Simulation summary

ordered Ba0.25Ca0.75Al2 [P3m1] / r²SCAN / density of states within about 0.4 eV of the Fermi energy: 0.455 states/eV per atom
PdSn6Bi2 [P31m], Pb-on-Bi substitution, 1 in every 6 substituted / r²SCAN / density of states within about 0.4 eV of the Fermi energy: 0.424 states/eV per atom
Ta3Mo3CN3 [P4mm], vanadium-on-Mo substitution (next to 2 N), 1 in every 12 substituted / HSE06 / density of states within about 0.4 eV of the Fermi energy: 0.333 states/eV per atom
Ba3Ta2O7 [I4/mmm], Nb substituting for Ta, 25% Nb / HSE06 / density of states within about 0.4 eV of the Fermi energy: 0.209 states/eV per atom
ordered PtS0.75Se0.75Te0.5 [P1], vanadium-on-Pt substitution (next to 5 S and 1 Se), 1 in every 8 substituted / r2SCAN+D3(BJ) / density of states within about 0.4 eV of the Fermi energy: 0.283 states/eV per atom / degree of spin polarisation around E_F: 20.28 % / cell spin magnetic moment: 2.103 Bohr magnetons / maximum spin magnetic moment on a single atom: 1.974 Bohr magnetons
CuTi4InSe8 [I-4m2], neutral Se vacancy defect (next to 1 Cu and 3 Ti), supercell size: 28 atoms / PBEsol / density of states within about 0.4 eV of the Fermi energy: 0.586 states/eV per atom / degree of spin polarisation around E_F: 22.63 % / cell spin magnetic moment: 4.016 Bohr magnetons / maximum spin magnetic moment on a single atom: 0.541 Bohr magnetons
Co2Ag2Cu [R3m], neutral Co vacancy defect (next to 3 Ag, 6 Co and 3 Cu), supercell size: 35 atoms / SOGGA11 / density of states within about 0.4 eV of the Fermi energy: 1.035 states/eV per atom / degree of spin polarisation around E_F: -68.42 % / cell spin magnetic moment: 21.63 Bohr magnetons / maximum spin magnetic moment on a single atom: 1.737 Bohr magnetons
NbMoO4 [I-4m2] / TM / density of states within about 0.4 eV of the Fermi energy: 0.278 states/eV per atom
TiNb2Al2 [P4/mbm], Mo-on-Ti substitution, 1 in every 6 substituted / PBEsol / density of states within about 0.4 eV of the Fermi energy: 0.692 states/eV per atom
Sc2Zn3Ge [Fmmm] / PBEsol / density of states within about 0.4 eV of the Fermi energy: 0.549 states/eV per atom / max. Γ phonon freq. (computed cell): 265.0 1/cm
V2W [Fd-3m], neutral W vacancy defect, supercell size: 24 atoms / MS0 / density of states within about 0.4 eV of the Fermi energy: 0.893 states/eV per atom
LaZnAl2Si [I4mm], Hf-on-La substitution, 1 in every 9 substituted / r2SCAN+SOC / density of states within about 0.4 eV of the Fermi energy: 0.441 states/eV per atom